Calculated properties

Crystal & Symmetry & System & Theory & Remark & Result \\
\hline
CdZnO2 & Pmn21 & (100) surface, 10.2 Å film & PBEsol+D3(BJ) & - & VBM depth below vacuum 5.61 eV \\
FeI₂ & P-3m1 & sheet, 3-layer & DFT-LDA & not the ground state & mean density of states in a window of roughly ±0.2 eV centred on EF 1.296 states/eV per atom; electron spin polarization in an energy window around EF -99.23 %; maximum local spin moment 3.450 Bohr magnetons \\
WMoSe4 & Pmmn & sheet, 1 layer & r2SCAN+D3(BJ) & - & VBM depth below vacuum 5.43 eV \\
Cu & - & (110) film, about 10 Å thick, with iron in place of the outermost copper & DFT (PBE) & - & electron spin polarization in an energy window around EF -56.50 %; maximum local spin moment 2.832 Bohr magnetons \\
GaP & R3m & Sn_Ga, biaxial ε∥ = +1.6% on (111), doping level 1/16 & DFT (PBE) & - & lattice parameter a 3.954 Å; unit-cell parameter c 9.570 Å; ⟨d⟩ from the doped site to its 4 NNs 2.578 Å; change in cell volume per atom 1.036 % \\
Na₃AgIn₂ & Fd-3m & neutral In_Na, 24-atom cell, μi = μi(pure element) & DFT (PBEsol) & - & formation enthalpy 0.13 eV \\
In₂GaAl₂N₅ & R3m & Pb_In (site 2 of 2), site fraction 1/6 & DFT (PBE) & doubtful: it includes the strain energy of another functional's geometry & substitution energy 2.48 eV \\
LaIr₃ & C2/m & neutral Cᵢ, 36-atom supercell & DFT (r2SCAN) & - & mean density of states in a window of roughly ±0.4 eV centred on EF 0.763 states/eV per atom \\
ordered Ge₁.₅Si₁.₅N₄ & R3 & O_N (next to 2 Ge and 1 Si), site fraction 1/16 & WC & - & total magnetic moment per cell 0.926 Bohr magnetons; maximum local spin moment 0.190 Bohr magnetons \\
orthorhombic ZnSiN₂ & - & (100) surface, slab thickness = 5.2 Å & DFT (r2SCAN) & - & calculated minimum direct band gap 2.844 eV \\
HfZr₂N₄ & Imma & - & revPBE & - & formation energy -1.67 eV per atom \\
delafossite PdCoO2 & R-3m & (11-20) surface, 4.3 Å film & DFT (PBE) & - & mean density of states in a window of roughly ±0.2 eV centred on EF 0.897 states/eV per atom \\
theta-Al₂O₃ & - & (100) surface, slab thickness = 11.5 Å & DFT (PBEsol) & - & average nearest-neighbor distance ⟨dNN⟩ 1.791 Å; film thickness (nucleus to nucleus) 9.612 Å; shortest nearest-neighbor distance 1.755 Å \\
LiAg₂ & P2/m & neutral Vac_Ag (next to 10 Ag and 2 Li), 24-atom supercell & DFT (r2SCAN) & - & mean density of states in a window of roughly ±0.4 eV centred on EF 0.264 states/eV per atom \\
Ta₃CN₂ & Amm2 & (010) surface, slab thickness = 9.2 Å & PW91 & - & workfunction 4.55 eV \\
VPtNi & C2/c & - & DFT (PBEsol) & - & atomic volume 12.7 Å³/atom \\
Ta2AsP & Imm2 & (010) surface, 10.2 Å film & DFT (PBEsol) & - & workfunction 4.74 eV \\
ordered GaSe₀.₅S₀.₅ & P3m1 & - & DFT-LDA & - & calculated electronic band gap 0.83 eV \\
AlCu & - & (11-20) film, about 8 Å thick, with cobalt in place of the outermost aluminum & DFT (PBEsol) & - & total magnetic moment per atom 0.12 μB/atom \\
CsICl₂ & R-3m & Te_I, site fraction 1/8 & MS2 & - & total magnetic moment per cell 1 Bohr magnetons; maximum local spin moment 0.406 Bohr magnetons \\
HfTe₂ & Fd-3m & (001) surface, slab thickness = 8.4 Å & DFT (r2SCAN) & - & average nearest-neighbor distance ⟨dNN⟩ 2.818 Å; film thickness (nucleus to nucleus) 6.266 Å; shortest nearest-neighbor distance 2.775 Å \\
Sr2LaRuO6 & R-3 & Hf substituting for La, 1 in 4 & DFT (PBEsol) & not the ground state & maximum local spin moment 1.463 Bohr magnetons \\
CaMnFeP₂ & I-4m2 & - & DFT (PBEsol) & - & lattice parameter a 3.836 Å; unit-cell parameter c 9.671 Å; mass density 4.966 g/cm3; average nearest-neighbor distance ⟨dNN⟩ 2.366 Å; shortest nearest-neighbor distance 2.201 Å \\
BP & P6₃/mmc & sheet, 1L nanosheet & rev-vdW-DF2 & - & average nearest-neighbor distance ⟨dNN⟩ 1.853 Å; thickness excluding van der Waals radii 0.000 Å; lattice parameter a 3.209 Å \\